Simulation summary

At the DFT-r2SCAN level, Zn<sub>Mn</sub> in monoclinic Ca<sub>2</sub>MnSbO<sub>6</sub> (space group P2<sub>1</sub>/m) (1 out of 4) (remark: not the ground state) shows a total spin moment m<sub>s</sub> of the cell of 11 μ_B and a largest on-site spin moment of 3.394 μ_B.
At the DFT-HSE06 level, Cl substituting for Br in a sheet of ZrS2Br2 (25% Cl) (remark: doubtful: the result may have an error that comes from the set-up or the analysis) shows a VBM depth below vacuum of 6.84 eV.
According to PBEsol+DMFT, Zr substituting for Co in Heusler MnCo2Si (space group Fm-3m) (1 in 16) has a long-time d-shell moment in the paramagnet (maximum over sites) of 3.306 μ_B and a largest unscreened (instantaneous) d-shell local moment of 3.506 μ_B.
According to SevenNet-0 (machine-learned potential), Ta3WMo4Ru4Pt4 (space group Immm) has a speed of sound (shear waves, polycrystal) of 1.811 km s⁻¹ and a Debye temperature from elastic constants of 244.0 K.
At the DFT-PBEsol level, tetragonal MgTaOs<sub>2</sub> (space group P4/mmm) shows a C<sub>33</sub> of 272.6 GPa, a C<sub>44</sub> of 103.9 GPa, an isotropic Poisson ratio (VRH) of 0.286, a longitudinal sound speed in the polycrystalline material of 4.688 km s⁻¹, a speed of sound (shear waves, polycrystal) of 2.565 km s⁻¹ and a Debye temperature from elastic constants of 343.1 K.
According to DFT-PBEsol, B<sub>C</sub> in cubic V<sub>3</sub>Al<sub>2</sub>C (space group P4<sub>1</sub>32) (1 out of 4) has an energy of substitution of 0.55 eV.
At the r²SCAN+D3(BJ)-ATM level, tetragonal AgZn<sub>4</sub> (space group I4/mmm) (remark: doubtful) shows an electronic density of states near the Fermi level (within about 0.4 eV) of 0.243 states/eV per atom.
According to DFT-PBEsol, monoclinic MgGa<sub>2</sub>Se<sub>3</sub>Te (space group C2) has a mean atomic volume of 26.7 Å^3/atom.
At the DFT-PBEsol level, the (0001) surface plane of hexagonal CrPt<sub>3</sub> (space group P6<sub>3</sub>/mmc) (6.7-Å-thick slab) shows an electronic density of states near the Fermi level (within about 0.2 eV) of 1.587 states/eV per atom, a near-E<sub>F</sub> spin polarization of 46.67 % and a largest on-site spin moment of 2.963 μ_B.
According to DFT-HSE06, monoclinic CoCu<sub>2</sub>Al (space group C2/m) has a net magnetic moment μ of 0.44 μB/atom.
According to DFT-r2SCAN, tetragonal Pb<sub>4</sub>MgSe<sub>5</sub> (space group I4) has a mean atomic volume of 28.0 Å^3/atom.
According to DFT-HSE06, a neutral La-on-Zr antisite in LaZr2CrN4 (space group P21/m) (32-atom cell) (remark: doubtful: differences from other cells or methods may come from unequal k-meshes, smearings or other settings) has a largest on-site spin moment of 2.315 μ_B.
According to TM, Li<sub>Si</sub> (site 4 of 8) in 24R-silicon carbide (space group R3m) (with 3.12% lithium) (remark: doubtful: the moment doesn't fit the electron count, so bands are partly filled on this k-mesh) has a total spin moment m<sub>s</sub> of the cell of 1.88 μ_B and a largest on-site spin moment of 0.273 μ_B.
According to DFT-r2SCAN, the (100) surface plane of tetragonal niobium oxide arsenate (space group P4/n) (13.2-Å-thick slab) has a VBM depth below vacuum of 8.25 eV.
According to r²SCAN+SOC, the (111) surface plane of cubic Rh<sub>3</sub>Ga (space group Pm-3m) (10.9-Å-thick slab) has an E<sub>surf</sub> of 1.65 J m-2.
At the DFT-r2SCAN level, monoclinic Cu<sub>4</sub>Al<sub>7</sub>NiO<sub>16</sub> (space group P2/m) (two widely spaced dopants) (remark: doubtful) shows a closest separation of the Ni atom pair of 5.657 angstrom.